First-principles data

Nb2CrMn3Ru6 (C2/m) by r²SCAN → density of states N(E) averaged over approximately E_F ± 0.4 eV 0.646 states/eV per atom, electron spin polarization in an energy window around E_F 66.99 %, max. atomic spin moment m_s 3.580 Bohr magnetons
AlB2-type YB2 (P6/mmm), Ir substituting for Y, 1 in 8 by PBEsol → density of states N(E) averaged over approximately E_F ± 0.4 eV 0.225 states/eV per atom
cubic BaNbO3 by optPBE-vdW (remark: doubtful) → density of states N(E) averaged over approximately E_F ± 0.4 eV 0.296 states/eV per atom
Cs4K3RbCd8Sb4As4 (P1) by PBEsol → density of states N(E) averaged over approximately E_F ± 0.4 eV 0.087 states/eV per atom, ΔH_mix relative to CsRbCd2SbAs (P1) and CsKCd2SbAs (P1) -0.064 meV atom⁻¹